Task: estimate the HISS result for CuPbGeAs3 (P1).
Answer: ΔE_mix vs. Cc CuGe₂As₃ and Cc CuPb₂As₃ 8.239 meV per atom